When a neutral Al vacancy defect (Vac_Al) (site 5 of 6) in tetragonal Ru-Ir-Ni-Al compound Ru4IrNiAl6 [P4mm, tetragonal] (48-atom cell, from the pure elements) is calculated with PBEsol, the energy of formation is 4.59 eV.
When a neutral Ti vacancy defect (Vac_Ti) (site 1 of 2) in monoclinic TiNbN2 (titanium niobium nitride) [P2/m, monoclinic] (24-atom cell, from the pure elements) is calculated with PET-MAD-S 1.6 (machine-learned potential), the energy of formation is 2.02 eV.
When a neutral Pt vacancy defect (Vac_Pt) (site 1 of 3) in tetragonal Sr-Pt-Zn-Ga compound Sr2Pt4Zn3Ga [P-4m2, tetragonal] (30-atom cell, from the pure elements) is calculated with r2SCAN-L (remark: doubtful: it includes the strain energy of another functional's geometry), the energy of formation is 1.37 eV.
We ran PBEsol on a neutral Te vacancy defect (Vac_Te) in a sheet of ZrSeTe (48-atom cell, from the pure elements) and found that its energy of formation is 1.96 eV.
When neutral antisite Y on the In sublattice (Y_In) in hexagonal Y-Rh-In compound Y6RhIn2 [P-62m, hexagonal] (27-atom cell, from the pure elements) is calculated with LDA (remark: doubtful: it includes the strain energy of another functional's geometry), the energy of formation is 1.20 eV.
We ran SevenNet-0 (machine-learned potential) on a neutral Cu vacancy defect (Vac_Cu) in cubic Ti-Ni-Cu compound TiNi4Cu [F-43m, cubic] (24-atom cell, from the pure elements) and found that its energy of formation is 1.47 eV.
We ran PET-OMat-S (machine-learned potential) on a neutral Y-on-Cu antisite in YScCu [I4mm] (27-atom cell, from the pure elements) and found that its energy of formation is 1.45 eV.
We ran PBEsol on a neutral Y vacancy defect (Vac_Y) in a sheet of Y2GeCl2 (45-atom cell, from the pure elements) and found that its energy of formation is 4.24 eV.
We ran r2SCAN on a neutral Au vacancy defect (Vac_Au) (6-fold site) in tetragonal Au7AgGa2Sb2 (gold silver gallium antimonide) [I4/mmm, tetragonal] (24-atom cell, from the pure elements) and found that its energy of formation is 1.13 eV.
When a neutral La-on-Sc antisite (next to 12 Al, 3 La and 1 Sc) in LaSc3Al8 [P3m1] (36-atom cell, from the pure elements) is calculated with PBEsol, the energy of formation is -0.01 eV.
When a neutral Mg vacancy defect (Vac_Mg) in cubic Mg4As3 (magnesium arsenide) [I-43d, cubic] (56-atom cell, Mg-rich) is calculated with optB88-vdW (remark: doubtful: it includes the strain energy of another functional's geometry), the energy of formation is 1.96 eV.
We ran HSE06 on a neutral H interstitial in BaMg4In8 [C2/m] (26-atom cell, from the pure elements) (remark: doubtful: it includes the strain energy of another functional's geometry) and found that its energy of formation is 0.32 eV.
When a neutral In vacancy defect (Vac_In) (site 1 of 2) in rhombohedral CsLaIn2Br6 (cesium lanthanum indium bromide) [R3, rhombohedral] (30-atom cell, from the pure elements) is calculated with r2SCAN, the energy of formation is 1.22 eV.
When a neutral Sn vacancy defect (Vac_Sn) (next to 2 Ge and 2 Sn) in orthorhombic Si2GeSn [Pmm2, orthorhombic] (32-atom cell, from the pure elements) is calculated with HSE06 (remark: doubtful: it includes the strain energy of another functional's geometry), the energy of formation is 0.74 eV.
We ran HSE06 on a neutral As vacancy (3-fold site) in Ba2MgAl2As4 [C2/m] (36-atom cell, from the pure elements) (remark: doubtful: it includes the strain energy of another functional's geometry) and found that its energy of formation is 3.55 eV.
When a neutral Y vacancy defect (Vac_Y) in tetragonal Y2Ni4AuAs3 (yttrium nickel gold arsenide) [P-4m2, tetragonal] (30-atom cell, from the pure elements) is calculated with r2SCAN+rVV10, the energy of formation is 4.49 eV.
We ran r2SCAN+rVV10 on a neutral Te interstitial (Te_i) in monoclinic Pb4S3Te [Pm, monoclinic] (32-atom cell, from the pure elements) and found that its energy of formation is 1.80 eV.
When a neutral Se interstitial (Se_i) in monoclinic PtPd3Se8 (platinum palladium selenide) [C2/m, monoclinic] (36-atom cell, from the pure elements) is calculated with SevenNet-l3i5 (machine-learned potential) (remark: doubtful: it includes the strain energy of another functional's geometry), the energy of formation is 1.43 eV.
We ran LDA on a neutral O vacancy defect (Vac_O) (site 3 of 3) in monoclinic Sc6O5 (scandium oxide) [C2/m, monoclinic] (33-atom cell, O-rich) (remark: doubtful: it includes the strain energy of another functional's geometry) and found that its energy of formation is 7.05 eV.
We ran PET-OMat-S+D3(BJ) (machine-learned potential) on a neutral Cs vacancy defect (Vac_Cs) in monoclinic CsGaSe2 (cesium gallium selenide) [C2, monoclinic] (32-atom cell, from the pure elements) (remark: doubtful) and found that its energy of formation is 3.05 eV.
We ran PBEsol on a neutral Rh vacancy defect (Vac_Rh) in tetragonal Mg-Rh-Au compound Mg2RhAu4 [I4/mmm, tetragonal] (28-atom cell, from the pure elements) and found that its energy of formation is 1.44 eV.
When a neutral Ba interstitial in Ba2SrB2O6 [C2/m] (33-atom cell, from the pure elements) is calculated with MACE-MPA-0 (machine-learned potential), the energy of formation is 3.71 eV.
We ran r2SCAN+rVV10 on a neutral As vacancy defect (Va_As) in tetragonal VPd5As (vanadium palladium arsenide) [P4/mmm, tetragonal] (28-atom cell, from the pure elements) and found that its energy of formation is 2.24 eV.
When a neutral Y vacancy (site 2 of 3) in Y4S3O4 [Amm2] (33-atom cell, from the pure elements) is calculated with PBEsol, the energy of formation is 10.85 eV.
When a neutral C vacancy (site 4 of 6) in VSiC2 [P3m1] (48-atom cell, from the pure elements) is calculated with PBEsol, the energy of formation is 2.10 eV.
When a neutral P vacancy defect (Vac_P) in tetragonal LiCdPSe4 [I-4, tetragonal] (35-atom cell, from the pure elements) is calculated with r2SCAN, the energy of formation is 2.85 eV.
When a neutral O interstitial (O_i) in cubic Cd6SnO8 (cadmium tin oxide) [Fm-3m, cubic] (30-atom cell, from the pure elements) is calculated with HSE06 (remark: doubtful: it includes the strain energy of another functional's geometry), the energy of formation is 1.73 eV.
When neutral antisite Mg on the Cd sublattice (Mg_Cd) (site 1 of 2) in monoclinic MgCd2HgS4 (magnesium cadmium mercury sulfide) [Pm, monoclinic] (32-atom cell, from the pure elements) is calculated with PET-OMAD-S (machine-learned potential), the energy of formation is -1.58 eV.
When a neutral Zn vacancy defect (Vac_Zn) (site 3 of 3) in orthorhombic Mn-Zn-Ga compound Mn2Zn5Ga [Pbam, orthorhombic] (32-atom cell, from the pure elements) is calculated with PET-OMat-S (machine-learned potential), the energy of formation is 1.02 eV.
When neutral antisite Pt on the Mg sublattice (Pt_Mg) in tetragonal Sr-Mg-Pt-Ga compound Sr2MgPt4Ga3 [P-4m2, tetragonal] (40-atom cell, from the pure elements) is calculated with WC (remark: doubtful: it includes the strain energy of another functional's geometry), the energy of formation is 0.70 eV.
When a neutral Cs interstitial (Cs_i) in orthorhombic Cs-Au-Bi compound Cs2AuBi [Cmcm, orthorhombic] (32-atom cell, from the pure elements) is calculated with r2SCAN (remark: doubtful), the energy of formation is 1.15 eV.
We ran rev-vdW-DF2 on a neutral Ta vacancy (site 2 of 3) in Ta5Ru6Pt [C2/m] (24-atom cell, from the pure elements) (remark: doubtful: it includes the strain energy of another functional's geometry) and found that its energy of formation is 3.22 eV.